DFT results

When ZrVO3 (Pna21) is calculated with r2SCAN+U, the mass per unit volume is 5.58 g cm⁻³ and the E_hull (compound itself excluded from the hull) is 68 meV per atom. When ZnBeSe₂ (Pna2₁) is calculated with r²SCAN, the mass per unit volume is 4.88 g cm⁻³, the E_hull (compound itself excluded from the hull) is 13 meV per atom and the cohesive energy (E_coh) is 3.46 eV atom⁻¹. When TaFeAs2 (Pnma) is calculated with r2SCAN+rVV10, the maximum local moment m_max is 2.80 μ_B, the volume magnetization μ0M is 0.49 T, the Fermi-level spin polarization magnitude is 35 % and the energy of the lowest non-ferromagnetic order relative to the ferromagnetic state is 10.7 meV per magnetic atom. We ran r2SCAN+rVV10 on TiAuP (Pm) (spin-unpolarized) and found that its atomic volume is 16.4 Å³/atom. We ran r2SCAN+U on Cu₃VO₃ (P3̄1m) and found that its heat of formation is -1.19 eV atom⁻¹. We ran r2SCAN+U on Cu₅CoSc₆O₁₃ (P3m1) and found that its heat of formation is -2.63 eV atom⁻¹. When YScO₂(O₂) (P2₁/c) is calculated with r²SCAN, the calculated lowest direct bandgap is 4.15 eV. When Mo₃Co₂BeC (Fd3̄m) is calculated with r²SCAN, the G-modulus is 138 GPa and the Young's modulus E is 351 GPa.